r2SCAN+rVV10 predicts that HgSe in Pmmn has a shortest Hg–Se bond length of 2.61 Å.

r²SCAN gives CuCo₄InSe₈ in F-43m a shortest Co–Se bond length of 2.39 Å, a shortest Cu–Se bond length of 2.46 Å and a shortest In–Se bond length of 2.54 Å.

r²SCAN predicts that Ca2La2CuTi3O12 in P4/mmm has a shortest Ti–O bond length of 1.76 Å, a shortest Cu–O bond length of 1.91 Å, a shortest Ca–O bond length of 2.45 Å and a shortest La–O bond length of 2.54 Å.

r²SCAN gives MgTiZn₄ in Pmmm a nearest-neighbour Zn–Zn distance of 2.43 Å, a shortest Ti–Zn bond length of 2.86 Å and a shortest Mg–Zn bond length of 2.89 Å.

r²SCAN predicts that Ba₈AuZn₂ in C2/m has a shortest Ba–Au bond length of 3.22 Å and a shortest Ba–Zn bond length of 3.43 Å.

r²SCAN predicts that CaNiRhAs₂ in I-4m2 has a shortest Ni–As bond length of 2.41 Å, a shortest Rh–As bond length of 2.41 Å and a shortest Ca–As bond length of 3.20 Å.

r²SCAN gives Fe₂Pd₅Au₂ in C2/m a shortest Fe–Pd bond length of 2.65 Å, a nearest-neighbour Au–Au distance of 2.72 Å and a nearest-neighbour Pd–Pd distance of 2.74 Å.

r²SCAN gives Pd₄Cu₇Au in P-3m1 a nearest-neighbour Cu–Cu distance of 2.45 Å, a shortest Pd–Cu bond length of 2.55 Å and a shortest Cu–Au bond length of 2.59 Å.

r²SCAN gives RbTaWO₆ in Imma a shortest W–O bond length of 1.90 Å, a shortest Ta–O bond length of 1.96 Å and a shortest Rb–O bond length of 3.12 Å.

r²SCAN predicts that Bi₂TeO₅ in P2₁/c has a shortest Te–O bond length of 1.86 Å and a shortest Bi–O bond length of 2.14 Å.

r²SCAN predicts that Fe3Co3Si2 in Pmmm has a shortest Fe–Co bond length of 2.41 Å, a shortest Fe–Si bond length of 2.41 Å and a shortest Co–Si bond length of 2.42 Å.

r²SCAN gives MgMnB₁₄ in Imma a nearest-neighbour B–B distance of 1.74 Å, a shortest Mn–B bond length of 2.15 Å and a shortest Mg–B bond length of 2.36 Å.

r²SCAN gives La₅Ni₂Te in I4/mcm a shortest La–Ni bond length of 2.86 Å and a shortest La–Te bond length of 3.44 Å.

r²SCAN predicts that MgPt2In3 in Pmc21 has a shortest Pt–In bond length of 2.70 Å and a shortest Mg–Pt bond length of 2.75 Å.

r²SCAN predicts that La₂Ir₃PtAl₄ in P-4m2 has a shortest Ir–Al bond length of 2.49 Å, a shortest Pt–Al bond length of 2.49 Å and a shortest La–Ir bond length of 3.24 Å.

r²SCAN predicts that La₂Ni₄InSn₃ in P-4m2 has a shortest Ni–Sn bond length of 2.51 Å, a shortest Ni–In bond length of 2.60 Å and a shortest La–Ni bond length of 3.31 Å.

r²SCAN gives Ti₂NbPt in Ama2 a shortest Ti–Nb bond length of 2.52 Å, a nearest-neighbour Ti–Ti distance of 2.56 Å and a shortest Ti–Pt bond length of 2.81 Å.

r2SCAN+rVV10 gives SrEuBr₂F₂ in P4mm a shortest Sr–F bond length of 2.49 Å, a shortest Eu–F bond length of 2.51 Å, a shortest Eu–Br bond length of 3.18 Å and a shortest Sr–Br bond length of 3.20 Å.

r2SCAN+rVV10 predicts that LaSnS in P4/nmm has a nearest-neighbour Sn–Sn distance of 2.91 Å and a shortest La–S bond length of 2.93 Å.

r2SCAN+rVV10 predicts that Ba₂Sr₃Bi₃ in P6₃/mcm has a shortest Sr–Bi bond length of 3.35 Å and a shortest Ba–Bi bond length of 3.63 Å.

r²SCAN predicts that Ta5Ru in P4/mmm has a shortest Ta–Ru bond length of 2.77 Å and a nearest-neighbour Ta–Ta distance of 2.84 Å.

r²SCAN predicts that Cu₂HfSn in P6₃/mmc has a nearest-neighbour Cu–Cu distance of 2.46 Å, a shortest Cu–Sn bond length of 2.61 Å and a shortest Cu–Hf bond length of 2.76 Å.

r²SCAN gives NbIrAuZn in P4mm a shortest Ir–Zn bond length of 2.63 Å, a shortest Nb–Ir bond length of 2.72 Å and a shortest Au–Zn bond length of 2.75 Å.

r²SCAN predicts that KAgCO₃ in Pcca has a shortest C–O bond length of 1.27 Å, a shortest Ag–O bond length of 2.09 Å and a shortest K–O bond length of 2.68 Å.

r²SCAN gives Na₆FeH₈ in Fm-3m a shortest Fe–H bond length of 1.67 Å and a shortest Na–H bond length of 2.26 Å.

r²SCAN predicts that Ti₂MnFePt₂Al₂ in P-4m2 has a shortest Fe–Al bond length of 2.61 Å, a shortest Pt–Al bond length of 2.61 Å, a shortest Ti–Fe bond length of 2.61 Å, a shortest Ti–Mn bond length of 2.61 Å and a shortest Ti–Pt bond length of 2.61 Å.

r²SCAN predicts that SrNiPdGa₂ in I-4m2 has a shortest Ni–Ga bond length of 2.45 Å, a shortest Pd–Ga bond length of 2.45 Å and a shortest Sr–Ga bond length of 3.36 Å.

r2SCAN+rVV10 predicts that PbCu6O2(SeO3)2Cl5 in C2/m has a shortest Se–O bond length of 1.69 Å, a shortest Cu–O bond length of 1.89 Å, a shortest Cu–Cl bond length of 2.09 Å and a shortest Pb–O bond length of 2.41 Å.

r2SCAN+rVV10 predicts that RbNbCl₆ in R-3 has a shortest Nb–Cl bond length of 2.36 Å and a shortest Rb–Cl bond length of 3.48 Å.

r²SCAN gives ScZrSe₃ in C2/m a shortest Zr–Se bond length of 2.67 Å and a shortest Sc–Se bond length of 2.68 Å.

r²SCAN gives Pt₆Cu₂In in P4₂/mnm a shortest Pt–Cu bond length of 2.70 Å and a shortest Pt–In bond length of 2.75 Å.

r²SCAN gives MgPd₂CuGa₂ in P-3m1 a shortest Pd–Ga bond length of 2.57 Å and a shortest Mg–Cu bond length of 2.68 Å.